{"formula": "Co2Pd", "sg": "P-3m1", "xc": "SevenNet-l3i5 (machine-learned potential)", "E_f [eV per atom]": 0.04}
{"formula": "Pb5CdSe6", "sg": "C2/m", "xc": "PBEsol", "E_f [eV per atom]": -0.52}
{"formula": "NaMg4LaP4", "sg": "P2/m", "xc": "BLYP+D3", "E_f [eV per atom]": -1.13}
{"formula": "ScInO3", "sg": "R32", "xc": "PBE", "remark": "doubtful: it includes the strain energy of another functional's geometry", "E_f [eV per atom]": -2.51}